Calculated properties

Ni7Ge (Fm-3m)
functional: r2SCAN
density: 9.28 g/cm³
energy above competing phases: 21 meV/atom
cohesive energy: 4.66 eV/atom
states at Fermi level: 0.85 per eV per atom